First-principles data

r2SCAN+SOC run on LuAlSi (space group Cmcm) (remark: not checked against measurements) finished: ρ₀λ product along a (constant mean free path approximation) = 12.6 ×10⁻¹⁶ Ω m², ρλ along the b axis at constant λ = 30.4 ×10⁻¹⁶ Ω m², product of bulk resistivity and electron mean free path for current along c, with constant mean free path = 20.8 ×10⁻¹⁶ Ω m², product of bulk resistivity and electron mean free path, averaged over current directions, with constant mean free path = 18.7 ×10⁻¹⁶ Ω m²
TASK run on orthorhombic Rh₃Li (space group Imm2) (remark: not checked against measurements) finished: ρ₀λ product along a (constant mean free path approximation) = 4.62 ×10⁻¹⁶ Ω m², ρλ along the b axis at constant λ = 9.96 ×10⁻¹⁶ Ω m², product of bulk resistivity and electron mean free path for current along c, with constant mean free path = 6.73 ×10⁻¹⁶ Ω m², product of bulk resistivity and electron mean free path, averaged over current directions, with constant mean free path = 6.45 ×10⁻¹⁶ Ω m²
GGA-PBEsol run on PtCoO₂ delafossite (remark: not checked against measurements) finished: ρ₀λ product along a (constant mean free path approximation) = 13.7 ×10⁻¹⁶ Ω m², product of bulk resistivity and electron mean free path for current along c, with constant mean free path = 6800 ×10⁻¹⁶ Ω m², product of bulk resistivity and electron mean free path, averaged over current directions, with constant mean free path = 20.6 ×10⁻¹⁶ Ω m²